Computed values

In3Sn2Mo2S4 (R-3m); r2SCAN+rVV10; formation energy: -0.51 eV/atom
BaGeAs$_{2}$O$_{6}$ (P-3m1); HSE06; formation energy: -1.70 eV/atom
SnCdCaP$_{2}$ (R-3m); r2SCAN; formation energy: -0.64 eV/atom
CaSiN$_{2}$ (I-42d); r2SCAN; formation energy: -1.43 eV/atom